Calculated properties

* wurtzite GaN (P6₃mc, no. 186), nearest-neighbor Ca_Ga–Ca_Ga pair, charge -1, spin 1/2, about Cs symmetry, nucleus: Ga with 4 N at 1.91 to 1.94 Å, 1.91 Å from the atom with the most spin, mean of 2 alike: PBEsol on HSE06 geometries nuclear quadrupole coupling constant (NQCC) of gallium-69 9.70 MHz, atomic spin population (Voronoi partitioning) -0.002 electrons